When RbAlPH in P63mc (-3% biaxial strain in the (0001) plane) is calculated with PET-OMAD-S (machine-learned potential), the elastic strain energy is 12.59 meV/atom and the avg. in-plane stress (+ = tension) is -3.181 GPa.
We ran SevenNet-0 (machine-learned potential) on InSn in P4/mmm (+2% uniaxial strain along [100], other dimensions held) and found that its elastic strain energy is 1.500 meV/atom and its uniaxial stress (tension positive) is 0.852 GPa.
When K2HgSiSe4 in I-42m, No. 121 (uniaxially strained by +1.2% along [001]) is calculated with vdW-DF2, the elastic strain energy is 0.742 meV/atom and the uniaxial stress (tension positive) is 0.673 GPa.
When HgTe in F-43m, No. 216 (uniaxial strain ∥ [111]: +2%, transverse dimensions constant) is calculated with DFT (PBEsol), the elastic strain energy is 2.928 meV/atom and the uniaxial stress (tension positive) is 1.356 GPa.
We ran PET-OMat-S (machine-learned potential) on chalcopyrite CuGaTe2 (uniaxially strained by +3% along [100]) and found that its elastic strain energy is 3.308 meV/atom and its uniaxial stress (tension positive) is 1.272 GPa.
We ran PET-OMAD-S (machine-learned potential) on Cs2GeCl5I in I4mm, No. 107 ((110) plane strained biaxially by -0.75%) and found that its elastic strain energy is 0.224 meV/atom and its avg. in-plane stress (+ = tension) is -0.157 GPa.
When SnSi3Ge6 in Cm, No. 8 (sheared by +2.25% between the [010] and [100] axes) is calculated with r2SCAN+rVV10, the elastic strain energy is 1.540 meV/atom and the tangential stress is 0.962 GPa.
We ran PET-OMat-S (machine-learned potential) on NaH3N3C3O3Cl in R3m, No. 160 ((0001) plane strained biaxially by -1.5%) and found that its elastic strain energy is 1.090 meV/atom and its avg. in-plane stress (+ = tension) is -0.782 GPa.